monoclinic HfO₂, nearest-neighbor Va(O)–Sc(Hf) pair, charge +1, on the O site with 3 Hf at 2.04 to 2.14 Å, atom: O with 2 Hf at 2.00 to 2.10 Å and 1 Sc at 2.14 Å, 2.1 Å from the defect
functional: PBEsol ΔSCF on r2SCAN geometries
remark: such values missed their lab check
ΔE_B(O 1s) relative to the same site in the perfect lattice: 0.19 eV
O 1s core-level binding energy shift relative to the average over O sites in the perfect crystal: -0.05 eV

amorphous multicomponent oxide with In, Ga and Zn cations in a mole ratio of 5:1:3, O atom (neighbours Zn at 2.02 Å (which has 5 O), In at 2.03 Å (5 O), In at 2.05 Å (6 O)), undefected host, quenched structure no. 5
functional: HSE06 ΔSCF on r2SCAN geometries
remark: not checked against measurements; a learned potential made the glass
XPS chemical shift ΔE_b of the O 1s level relative to its mean in the defect-free film: -0.40 eV